First-principles data

Calculations on SnCrS2 (space group #13) with r2SCAN meta-GGA yield a theoretical band gap of 0.00 eV.
Calculations on AlNiLa3S7 (space group #173) with r2SCAN meta-GGA yield a density of 4.43 g/cm³, an energy above competing phases of -16 meV/atom and a cohesive energy of 5.35 eV/atom.
With r2SCAN meta-GGA, we obtain for RuTi2Si (space group #157) an energy of formation of -0.82 eV per atom.
With r2SCAN meta-GGA, we obtain for YNiZn4 (space group P-6m2) a density of 7.09 g/cm³, an energy above competing phases of 36 meV/atom, a cohesive energy of 2.79 eV/atom and a states at Fermi level of 0.45 per eV per atom.
With r2SCAN+U, we obtain for Ti3Fe4O12 (space group #12) a volume of 11.2 Å³ per atom.
With HSE06 fit to orders, we obtain for CrLi2O3 (space group #70) (transition: Néel) a mean-field Néel temperature by the fit to orders in HSE06 of 88 K, a Curie-Weiss temperature by the fit to orders in HSE06 of 34 K, a magnon bandwidth by the fit to orders in HSE06 of 38 meV and a magnon speed by the fit to orders in HSE06 of 3.4 km/s.
With HSE06 hybrid DFT, we obtain for Sn4KS8 (space group #12) a theoretical least direct gap of 1.00 eV.
With r2SCAN meta-GGA, we obtain for strontium scandate (SrSc2O4) (space group #11) an energy of formation of -3.62 eV per atom.
Calculations on In3Na (space group #221) with r2SCAN meta-GGA yield a volume of 25.0 Å³ per atom.
With r2SCAN meta-GGA, we obtain for Co7Ta6 (space group #166) a volume of 13.7 Å³ per atom.
Calculations on Fe2Cr2O9 (space group P-1) with r2SCAN+U+rVV10 yield a largest atomic moment of 3.68 μB and a magnetisation of 0.00 T.
With r2SCAN+U, we obtain for InFeO3 (space group #186) an energy of formation of -1.79 eV per atom.